First-principles data

Compound	Symmetry	Functional	Se-site bond distance averaged over the first neighbor shell [Å]
RbKSe$_6$	C2/m	r2SCAN meta-GGA	2.241